LAK on r2SCAN geometries gives an O atom (bonded to 1 In, 1 Ga and 1 Zn; 2.16 Å from the defect) at an O vacancy holding one H (charge +1; as H on metal; the missing O was bonded to 2 In and 1 Ga; nearest metals Ga at 1.7 Å, In at 2.1 Å, Zn at 3.3 Å, In at 3.4 Å and In at 3.6 Å) in low-density a-InGaZnO$_4$ (ρ = 4.75 g/cm³) (remark: such values missed their lab check; a learned potential made the glass; includes a lasting rearrangement of the glass) a ¹⁷O NMR quadrupolar coupling parameter C_Q of 3.64 MHz.